| crystal | symmetry | system | functional | result |
|---|---|---|---|---|
| AgNCO | Cmcm | at 2 GPa | r2SCAN+D3(BJ) | maximum distance from O to its first-shell neighbors 1.241 Å; change in cell volume -7.268 % |
| TaNO | C2/m | -1.6% biaxial strain in the (100) plane | HSE | maximum distance from O to its first-shell neighbors 1.953 Å; out-of-plane strain normal to (100) 1.724 % |
| B-Ta2O5 | C2/c | +0.5% biaxial strain in the (001) plane | HSE | maximum distance from O to its first-shell neighbors 2.139 Å; out-of-plane strain normal to (001) -0.390 % |
| C26H17F2NO4 | P-1 | at 2 GPa | rVV10 | maximum distance from O to its first-shell neighbors 1.462 Å; change in cell volume -9.680 % |
| karrooite (MgTi2O5) | Cmcm, No. 63 | - | r²SCAN | maximum distance from O to its first-shell neighbors 2.195 Å |
| orthorhombic HfO3 | Cmcm, No. 63 | -0.5% (010) biaxial strain | r2SCAN+D3(BJ) | maximum distance from O to its first-shell neighbors 2.176 Å; out-of-plane strain normal to (010) 0.439 % |
| orthorhombic SiO2 | P212121, No. 19 | - | GGA-PBEsol | maximum distance from O to its first-shell neighbors 1.620 Å |
| orthorhombic CoVO4 | Cmmm, No. 65 | -2% (100) biaxial strain | r²SCAN | maximum distance from O to its first-shell neighbors 1.872 Å; out-of-plane strain normal to (100) 0.819 % |
| orthorhombic MgVO3 | Cmcm, No. 63 | -2% (010) biaxial strain | r²SCAN | maximum distance from O to its first-shell neighbors 2.021 Å; out-of-plane strain normal to (010) 1.687 % |
| C26H28N4O2 | P21/c | - | rVV10 | maximum distance from O to its first-shell neighbors 1.250 Å |
| triclinic C18H10Cl2O2S2 | P-1, No. 2 | under 1 GPa | HSE06+D3 | maximum distance from O to its first-shell neighbors 1.224 Å; change in cell volume -7.219 % |
| triclinic C15H26O3S | P1, No. 1 | - | rVV10 | maximum distance from O to its first-shell neighbors 1.551 Å |
| monoclinic Ta3NbO10 | Cm, No. 8 | +0.8% (001) biaxial strain | HSE | maximum distance from O to its first-shell neighbors 2.184 Å; out-of-plane strain normal to (001) -0.484 % |
| monoclinic BiNbO4 | C2/c, No. 15 | -1.5% (010) biaxial strain | HSE | maximum distance from O to its first-shell neighbors 1.915 Å; out-of-plane strain normal to (010) 1.403 % |
| monoclinic GdNbO4 | - | +3% (001) biaxial strain | GGA-PBEsol | maximum distance from O to its first-shell neighbors 1.889 Å; out-of-plane strain normal to (001) -2.856 % |
| monoclinic TcPdO4 | P21/c, No. 14 | +1.5% (001) biaxial strain | r²SCAN | maximum distance from O to its first-shell neighbors 2.144 Å; out-of-plane strain normal to (001) -1.267 % |